Task: estimate the DFT-r2SCAN result for B at the Σ3 (112)[1-10] symmetric tilt grain boundary of bcc W (most favorable interstitial site, 1 solute per 0.74 nm² of boundary) (remark: this method missed its lab check).
Answer: E_seg relative to an interstitial site in bulk W (negative if bound) -1.70 eV

Task: estimate the DFT-r2SCAN result for O-segregated W(001)/TiN(001) coincidence interface (Γ = 1/0.80 atoms/nm², 8:9 interface supercell, twisted by 45°, TiN lattice strained -0.2% and -0.2%) (remark: not checked against measurements; an idealized interface, with no sites tried inside the TiN).
Answer: segregation energy at the most stable site, relative to an interstitial site in bulk W (negative = favorable segregation) -3.96 eV